{"formula": "ε-InSe", "case": "sodium substituting for selenium (Na_Se) (site 2 of 2), 1 of 16 replaced", "xc": "r2SCAN+D3(BJ)", "length of lattice vector a [Å]": 4.000, "c [Å]": 17.05, "average nearest-neighbor distance at the 3-coordinate dopant site [Å]": 3.001, "ΔV/V (per-atom volumes) [%]": -0.149}
{"formula": "FLaO4Te", "sg": "No. 12", "case": "neutral oxygen vacancy (V_O) (site 3 of 3), 28-atom supercell, referenced to the pure elements", "xc": "HSE06 hybrid DFT", "E_form [eV]": 1.00}
{"formula": "Cu2Si2Yb", "case": "(100) surface slab, around 8 angstroms thick, outermost copper swapped out for gold", "xc": "HSE06 hybrid DFT", "work function φ [eV]": 4.38}
{"formula": "C5Y4", "sg": "No. 55", "case": "hafnium substituting for yttrium (Hf_Y) (5-fold site), 1 of 16 replaced", "xc": "r2SCAN meta-GGA", "length of lattice vector a [Å]": 6.563, "cell parameter along the b axis [Å]": 11.81, "c [Å]": 3.665, "ΔV/V (per-atom volumes) [%]": -1.928}
{"formula": "CrIr5", "sg": "No. 123", "xc": "PET-OMat-S (machine-learned potential)", "single-crystal elastic constant C44 [GPa]": 223.9, "isotropic Poisson ratio (VRH)": 0.240, "longitudinal sound speed in the polycrystalline material [km s⁻¹]": 5.372, "speed of sound (shear waves, polycrystal) [km s⁻¹]": 3.140, "Debye temperature derived from elastic moduli [K]": 429.4}
{"formula": "F2OPb2", "sg": "No. 137", "case": "(100) face, 16.3 Å slab", "xc": "DFT-LDA", "computed electronic band gap [eV]": 3.08}
{"formula": "CsMnCl3", "sg": "Pm-3m", "case": "neutral Cl vacancy, 40-atom cell", "xc": "revPBE0", "computed widest band gap in the vicinity of the Fermi level [eV]": 4.031, "total magnetic moment per cell [μB]": 1, "largest on-site spin moment [μB]": 4.582}
{"formula": "Mn2Cr3AlSe8", "sg": "R-3m", "case": "neutral Mn vacancy, 28-atom cell", "xc": "DFT (PBEsol)", "total magnetic moment per cell [μB]": 31, "largest on-site spin moment [μB]": 4.009}
{"formula": "orthorhombic MgO3Si perovskite", "case": "lead substituting for silicon (Pb_Si), 12.5% Pb doping", "xc": "r2SCAN meta-GGA", "computed widest band gap in the vicinity of the Fermi level [eV]": 3.988, "computed occupied-unoccupied gap [eV]": 3.988, "lab value": "undoped MgO3Si (enstatite, Pbca): band gap 8.8 eV (300 K, normal-incidence specular reflectance)"}
{"formula": "Al4BaPt4", "sg": "No. 87", "case": "(100) face, 8.7 Å slab", "xc": "HSE06 hybrid DFT", "computed electronic band gap [eV]": 0.00}
{"formula": "antiperovskite InLa3O", "case": "cadmium substituting for indium (Cd_In), 1 of 8 replaced", "xc": "r2SCAN meta-GGA", "substitutional energy [eV]": 0.83}
{"formula": "CoHfNbSi2", "sg": "No. 12", "case": "(010) face, 5.7 Å slab", "xc": "r2SCAN meta-GGA", "DOS near EF (about ±0.2 eV) [states/eV per atom]": 0.776}
{"formula": "Zr6NO", "sg": "R-3", "case": "S substituting for N, 1 in 4", "xc": "mBEEF", "remark": "doubtful: it includes the strain energy of another functional's geometry", "substitutional energy [eV]": 1.01}
{"formula": "As4CaCo6", "sg": "No. 187", "case": "iron substituting for cobalt (Fe_Co) (11-fold site), 1 of 18 replaced", "xc": "HSE06 hybrid DFT", "remark": "doubtful: it includes the strain energy of another functional's geometry", "substitutional energy [eV]": -8.12}
{"formula": "CdSnO2", "sg": "Pm", "case": "neutral O vacancy (site 2 of 6), 24-atom cell, from the pure elements", "xc": "rev-vdW-DF2", "E_form [eV]": 3.21}
{"formula": "Ge2Nb2W", "sg": "No. 127", "xc": "MACE-MPA-0 (machine-learned potential)", "VRH shear modulus G [GPa]": 91.55, "VRH Young's modulus [GPa]": 239.0, "single-crystal elastic constant C11 [GPa]": 317.4, "single-crystal elastic constant C12 [GPa]": 157.1, "single-crystal elastic constant C13 [GPa]": 158.8, "single-crystal elastic constant C33 [GPa]": 264.1}
{"formula": "CoMo2Rh5", "sg": "No. 38", "xc": "r2SCAN meta-GGA", "length of lattice vector a [Å]": 4.318, "cell parameter along the b axis [Å]": 5.420, "c [Å]": 9.376}
{"formula": "AgCl6CoRb2", "sg": "No. 225", "case": "sulfur substituting for chlorine (S_Cl), 1 of 24 replaced", "xc": "r2SCAN+rVV10", "remark": "doubtful: the run may have ended in a false, metastable or unconverged electronic or spin state", "total magnetic moment per cell [μB]": 9.002, "largest on-site spin moment [μB]": 2.260}
{"formula": "CuNi2Ti", "sg": "No. 59", "case": "(100) face, 6.3 Å slab", "xc": "optPBE-vdW", "DOS near EF (about ±0.2 eV) [states/eV per atom]": 0.422}
{"formula": "Fe2Ge", "case": "(110) surface slab, around 11 Å in thickness", "xc": "r2SCAN meta-GGA", "DOS near EF (about ±0.2 eV) [states/eV per atom]": 0.483, "spin polarization near EF [%]": -34.09, "largest on-site spin moment [μB]": 2.792}
{"formula": "Cu4SnSb", "sg": "F-43m", "case": "Mg substituting for Sn, 1 in 4", "xc": "PET-OMat-S (machine-learned potential)", "substitutional energy [eV]": -1.12}
{"formula": "Ag2Pd5Sc", "sg": "No. 139", "case": "(100) face, 4.0 Å slab", "xc": "MACE-MPA-0 (machine-learned potential)", "γ_surf [J/m²]": 1.28}
{"formula": "PdPt2Sc3Sn3", "sg": "No. 189", "xc": "MS2", "DOS near EF (about ±0.4 eV) [states/eV per atom]": 0.341}
{"formula": "CaAg2AlS4", "sg": "I-42m", "xc": "r2SCAN meta-GGA", "DOS near EF (about ±0.4 eV) [states/eV per atom]": 0.254}